When MnCo2Al3(110) surface in P4/mmm, no. 123 (4.0 Å thin film) is calculated with PBEsol, the density of states within about 0.2 eV of the Fermi level is 1.083 states/eV per atom, the spin polarisation near the Fermi level is -24.73 % and the largest spin moment on one atom is 2.987 μB. We ran HSEsol on MnGaB in Cmmm, no. 65 and found that its density of states within about 0.2 eV of the Fermi level is 0.096 states/eV per atom. We ran PBEsol on Ni5Si2(010) surface in Cccm, no. 66 (11.0 Å thin film) and found that its density of states within about 0.2 eV of the Fermi level is 0.696 states/eV per atom. We ran r2SCAN on a film, in (10-10) orientation, of BaSr2Au6 (film thickness ca. 7 Å, Miller–Bravais indices {11-20} in the underlying hexagonal lattice) and found that its density of states within about 0.2 eV of the Fermi level is 0.254 states/eV per atom. We ran PBEsol on V2Mo5(100) surface in C2/m, no. 12 (9.6 Å thin film) and found that its density of states within about 0.2 eV of the Fermi level is 0.907 states/eV per atom. We ran r2SCAN on Nb3WMo8(001) surface in Immm, no. 71 (14.2 Å thin film) and found that its density of states within about 0.2 eV of the Fermi level is 0.670 states/eV per atom. We ran PBEsol on the (110) surface of Ti5Pd3 in P4/mmm (8.2 Å film) and found that its density of states within about 0.2 eV of the Fermi level is 1.292 states/eV per atom. We ran HSE06 on SrCa2Zn2Ga2 in R-3m and found that its density of states within about 0.2 eV of the Fermi level is 0.289 states/eV per atom. We ran PBEsol on FePt2Ni6 in C2/m, no. 12 and found that its density of states within about 0.2 eV of the Fermi level is 1.186 states/eV per atom, its spin polarisation near the Fermi level is -52.04 % and its largest spin moment on one atom is 2.864 μB. When SrFeB in P4/nmm, no. 129 is calculated with PBEsol, the density of states within about 0.2 eV of the Fermi level is 0.756 states/eV per atom, the spin polarisation near the Fermi level is -40.20 % and the largest spin moment on one atom is 0.714 μB. We ran r2SCAN on the (100) surface of Zr5GaSn2 in I4/mcm (11.1 Å film) and found that its density of states within about 0.2 eV of the Fermi level is 1.014 states/eV per atom. We ran r2SCAN on SiSn in Pmna and found that its density of states within about 0.2 eV of the Fermi level is 0.076 states/eV per atom. We ran HSE06 on the (010) surface of Pt4Pd3 in Immm (7.8 Å film) and found that its density of states within about 0.2 eV of the Fermi level is 1.069 states/eV per atom. When TiIr5 in Cmmm is calculated with PBEsol, the density of states within about 0.2 eV of the Fermi level is 0.809 states/eV per atom, the shear modulus (Hill average) is 210.7 GPa, the Young's modulus (Hill average) is 524.7 GPa, the Poisson's ratio (Hill average) is 0.245, the longitudinal speed of sound in a polycrystal is 5.611 km/s and the transverse speed of sound in a polycrystal is 3.261 km/s. When 1T-NbTe2 in P-3m1, no. 164 is calculated with r2SCAN, the density of states within about 0.2 eV of the Fermi level is 0.614 states/eV per atom and the mean Fermi velocity is 4.640 10⁵ m/s. We ran BEEF-vdW on a film, in (10-11) orientation, of V7Co6 (≈8 Å thick, Co → Fe substitution at the outermost Co sites) (remark: doubtful: the cells may differ in a second way, such as a distortion that only some of them made, so their differences needn't come from the stated change) and found that its density of states within about 0.2 eV of the Fermi level is 1.388 states/eV per atom, its spin polarisation near the Fermi level is -5.14 % and its largest spin moment on one atom is 2.046 μB. When Sc4ZrAg5(110) surface in P4/mmm, no. 123 (9.5 Å thin film) is calculated with LDA, the density of states within about 0.2 eV of the Fermi level is 1.103 states/eV per atom. When a film, in (100) orientation, of BaCoSi2 (thickness ≈ 10 Å, indices referred to the ordered cell) is calculated with r2SCAN, the density of states within about 0.2 eV of the Fermi level is 0.707 states/eV per atom. When SnTe3 in P4/nmm, no. 129 is calculated with OFR2, the density of states within about 0.2 eV of the Fermi level is 0.442 states/eV per atom. We ran r2SCAN on a film, in (100) orientation, of Sc2Te (≈8 Å thick, Sc → Al substitution at the outermost Sc sites) and found that its density of states within about 0.2 eV of the Fermi level is 1.019 states/eV per atom. We ran PBEsol on Ba2SrTaO6(010) surface in C2/m, no. 12 (6.0 Å thin film) and found that its density of states within about 0.2 eV of the Fermi level is 0.877 states/eV per atom. We ran LDA on Ti2MoGe2(100) surface in P4/mbm, no. 127 (13.2 Å thin film) and found that its density of states within about 0.2 eV of the Fermi level is 0.734 states/eV per atom. When ScZrP2 in P4/mmm, no. 123 is calculated with PBEsol, the density of states within about 0.2 eV of the Fermi level is 0.342 states/eV per atom and the mean Fermi velocity is 7.173 10⁵ m/s. We ran PBEsol on Ru2CuAl6 in C2/m, no. 12 and found that its density of states within about 0.2 eV of the Fermi level is 0.212 states/eV per atom.